compound; symmetry; experimental value; theory; remark; result
monoclinic MgSiO2(CO3); P2_1, No. 4; -; r²SCAN+rVV10; -; magnetic moment per atom 0.0 μB/atom
tetragonal Cr5Nb2W2O18; P4_2nm, No. 102; -; r²SCAN+U; -; average volume per atom 11 Å³/atom
tetragonal Al2GeTe; I-42d, No. 122; -; r²SCAN+rVV10; -; formation enthalpy -0.2 eV per atom
rhombohedral Ti2Mn3Si; R-3m, No. 166; -; r2SCAN; -; formation enthalpy -0.4 eV per atom
rhombohedral Lu2In3P5; R3m, No. 160; -; r²SCAN+rVV10; -; magnetic moment per atom 0.0 μB/atom
monoclinic Y3MnO6; P2_1/c, No. 14; -; r²SCAN+U; -; "maximum local magnetic moment 3.37 μ_B; μ_0M_s 0.00 T; energy advantage of parallel spin alignment over the best alternative arrangement -1 meV per magnetic atom"
orthorhombic Ca3V2O7; Cmc2_1, No. 36; -; r²SCAN+U; -; compression modulus 158 GPa
triclinic MgTi14O25; P1, No. 1; -; r²SCAN+U; -; "rigidity modulus 70 GPa; E-modulus 186 GPa"
hexagonal K4FeTe3; P-6m2, No. 187; -; r2SCAN; -; "calculated density 2.64 g/cm^3; decomposition energy ΔE_d (compound minus competing phases) 122 meV/atom; atomisation energy per atom 2.73 eV per atom"
orthorhombic Zr3Se5; Fddd, No. 70; -; r²SCAN+rVV10; -; average volume per atom 24 Å³/atom
tetragonal Ta3O2; P4/mmm, No. 123; -; r2SCAN; -; magnetic moment per atom 0.0 μB/atom
orthorhombic Au2Sn2O3; Pmn2_1, No. 31; -; r²SCAN+rVV10; -; computed bandgap energy 0.0 eV
monoclinic AgGaS2; P2_1/c, No. 14; AgGaS2 (I-42d): shear modulus = 19 GPa, Young's modulus = 52 GPa; r2SCAN; -; "rigidity modulus 19 GPa; E-modulus 49 GPa"
MgSbO(PO4); C2/c; -; r²SCAN+U+rVV10; -; magnetic moment per atom 0.0 μB/atom
tetragonal RbNaLiMn3P3; P4mm, No. 99; -; r²SCAN+rVV10; -; compression modulus 37 GPa
orthorhombic HfP2Se7; Fmmm, No. 69; -; r²SCAN+rVV10; -; "calculated density 4.98 g/cm^3; decomposition energy ΔE_d (compound minus competing phases) 259 meV/atom; atomisation energy per atom 3.52 eV per atom; total DOS at the Fermi energy 0.15 per eV per atom"
triclinic Y4AgGa3; P-1, No. 2; -; r2SCAN; the magnetic order is undecided; "maximum local magnetic moment 0.12 μ_B; μ_0M_s 0.06 T; magnitude of the spin polarisation P at the Fermi energy 28 %"
rhombohedral Sc2GeTe; R-3m, No. 166; -; HSE06; -; computed bandgap energy 0.0 eV
orthorhombic MnFeHfN3; Cmc2_1, No. 36; -; r2SCAN; -; "maximum local magnetic moment 3.43 μ_B; μ_0M_s 0.00 T"
rhombohedral Ni2GeTe5; R3m, No. 160; -; r²SCAN+rVV10; -; "maximum local magnetic moment 0.31 μ_B; μ_0M_s 0.00 T; magnitude of the spin polarisation P at the Fermi energy 0.00 %; energy advantage of parallel spin alignment over the best alternative arrangement -9 meV per magnetic atom"
cubic Hf2Ti3Co8In3; Pm-3m, No. 221; -; r2SCAN; -; "calculated density 9.46 g/cm^3; decomposition energy ΔE_d (compound minus competing phases) 37 meV/atom; atomisation energy per atom 4.78 eV per atom; total DOS at the Fermi energy 0.30 per eV per atom"
Ca5La2Mn8O24; Pm; -; r²SCAN+U; -; computed bandgap energy 1.3 eV
rhombohedral ordered In0.5Al1.5O3; R32, No. 155; -; r2SCAN; -; formation enthalpy -2.8 eV per atom
orthorhombic CrRu6Ga4Al (010) surface; Immm, No. 71; -; r2SCAN; -; γ_surf 1.9 J/m^2